Simulation summary

r²SCAN run on Nd2TiO5 [Pnma], (210) surface finished: surface energy = 0.81 J/m2
r²SCAN run on Al2Ni4Ti3 [P-3m1, trigonal], (01-13) slab, without spin polarization finished: surface energy = 2.09 J/m2
r²SCAN run on O5Pb3Ti [P21, monoclinic], (101) slab finished: surface energy = 0.30 J/m2
r2SCAN+rVV10 run on La4BiTe7 [P-42m], (201) surface finished: surface energy = 0.60 J/m2